[HSE06] Ga_Al near the Al2O3/GaN(0001) interface, Al2O3/GaN interface #2 (N-polar, (000-1)), 4.9 Å on the amorphous Al2O3 side, bonded to 5 O (remark: one site in one model; this method missed its lab check): isotropic Ga-69 hyperfine coupling of the atom with the most spin (charge state -1) = 4513.6 MHz
[LDA] tetragonal (P42/nmc) Hf0.5Zr0.5O2 with Sc on 3.12% of the cation sites and F on 1.56% of the anion sites, stress-free, one quasi-random Zr16Hf15ScO63F cell (remark: not checked against measurements): mean optical permittivity = 5.37
[ωB97M-V//ωB97X-D3(BJ)] the gas-phase dissociation MnCp(CO)(CNMe)⁺ → Mn(CO)(CNMe)⁺ + Cp, CNMe: methyl isocyanide (remark: not checked against measurements; a ground state's spin is unsure): dissociation energy at 0 K = 3.21 eV
[B3LYP-D4/C-PCM] the third transition state in the aqueous cleavage of the Hf-O bond of Hf(OH)3-OHf(OH)3 (a cluster model of HfO2) by HO2⁻ (keeping its O-O bond), 3 further explicit waters, etchant at 1 mol/L, a path on which the metal first binds the new group; at this point: H transfer: Hf-O distance (bond to the leaving group) = 2.213 Å, magnitude of the imaginary frequency = 348 cm-1
[B3LYP-D4/C-PCM] the transition state in the aqueous cleavage of the Ge-H bond of Ge(GeH3)3-H (a cluster model of germanium) by NH2O⁻, 3 further explicit waters, etchant at 1 mol/L, direct path with no adduct; at this point: Ge-O forms, Ge-H breaks and H transfer: Ge-H distance (bond to the leaving group) = 2.200 Å, magnitude of the imaginary frequency = 711 cm-1, Ge-O distance (forming bond) = 1.935 Å, angle between the forming bond and the bond to the leaving group = 178 degrees
[HSE06 ΔSCF on r2SCAN+rVV10 geometries] β-Si3N4(0001) surface with 6.0 NH2 and 6.0 NH groups per nm², surface N atom (bonded to 2 H and 2 Si; donating 2 H bonds to N; 1.4 Å below the adsorbate-free surface's top heavy atom) beside the adsorbed product of the step N-H* + TaCl5 → N-TaCl4* + HCl, θ = 0.67 nm⁻² (remark: its lab check passed, but had no case like this; the product may have lower forms): core-level N 1s binding energy (from the vacuum level of the adsorbate-free surface, calibrated to one measured line) = 403.06 eV, core-level N 1s binding-energy shift (relative to the substrate's own line) = 2.63 eV
[PBE0-D3(BJ) on r2SCAN+rVV10 geometries] glassy Na2Si2O5, one H2 molecule, lowest-energy interstitial site of one cell, centre 2.47 Å from the nearest pristine host atom, shortest contact with the host H···O 2.36 Å (remark: not checked against measurements; a learned potential made the glass; bonds of the glass change): solution energy (from the free gas, negative if bound) = -0.16 eV
[transition-state theory on RPBE//r2SCAN+rVV10] silanol-terminated SiO2(101) in the α-cristobalite structure, αOH = 4.9 OH/nm² (single silanols only), reaction O-VOCl2* + NH3 → O-VOCl(NH2)* + HCl (co-reactant's ligand exchange; following O-H* + VOCl3 → O-VOCl2* + HCl; the grafted V is bonded to one O of the surface), surface supercell of 1.63 nm² (remark: r2SCAN+rVV10 missed its lab check on barriers): log10 of the rate of crossing the barrier in s⁻¹ (from the gas at 1 Torr, per free site, 100 °C) = -9.5, log10 of the rate of crossing the barrier in s⁻¹ (from the gas at 1 Torr, per free site, 200 °C) = -7.2, log10 of the rate of crossing the barrier in s⁻¹ (from the gas at 1 Torr, per free site, 300 °C) = -5.7, log10 of the rate of crossing the barrier in s⁻¹ (from the gas at 1 Torr, per free site, 400 °C) = -4.7, log10 of the rate constant of crossing the barrier in s⁻¹ (from the adsorbed state, 100 °C) = -0.8, log10 of the rate constant of crossing the barrier in s⁻¹ (from the adsorbed state, 200 °C) = 2.0